r2SCAN+rVV10//rev-vdW-DF2 gives dissociation of adsorbed SiH3Cl into SiH2Cl* and H* on Si-terminated MoSi2(112) (tetragonal phase) bearing 1.8 C6H6 per nm² (surface cell area 1.65 nm²) (remark: not checked against measurements; an adsorbed state may be short-lived) a reaction energy with each species adsorbed separately of -0.77 eV.

PBEsol predicts that the open step along [11-2] on the (111) surface of Co (Fm-3m) (unreconstructed, one layer high, from the vicinal (132) surface with terraces 4.9 Å wide) (remark: such dipoles came out smaller than the few measured ones) has a step dipole per period along the edge (positive values lower the work function) of 0.413 D.